Computed values

tellurium disulfide (C2), isolated sheet, 4 layers thick; HSE06+D3; calculated band gap: 2.3 eV
Cu3 Ni2 Ti1 (R3m); DFT-r2SCAN; transverse speed of sound in a polycrystal: 2.995 km/s; elastic Debye temperature: 436.2 K
Ni5 Pt6 Zn1 (Immm), (001) facet, 11.4 Å slab; DFT-PBEsol; density of states within about 0.2 eV of the Fermi level: 1.427 states/eV per atom; spin polarisation near the Fermi level: -39.68 %; largest spin moment on one atom: 0.710 μB
ZrIr2Zn (Fm-3m), (110) surface, 4.4 Å film; rev-vdW-DF2; density of states within about 0.2 eV of the Fermi level: 0.604 states/eV per atom
β-silicon nitride, Nb dopant on a Si site, 16.7% Nb substitution; r2SCANh; calculated widest gap near the Fermi level: 1.398 eV; calculated gap between filled and empty levels: 0.000 eV [observed: undoped Si3N4 (amorphous): band gap 5.0 eV (298 K)]
Ta5 Ti1 (P2₁/m), (010) facet, 9.2 Å slab; DFT-HSE06; work function: 5.0 eV
Au5 Cu2 (C2/c); DFT-PBEsol (remark: without LO-TO splitting); highest zone-center phonon: 174 cm-1
Ga1 Y4 Zn3 (R3̄m); DFT-PBEsol; density of states within about 0.4 eV of the Fermi level: 0.830 states/eV per atom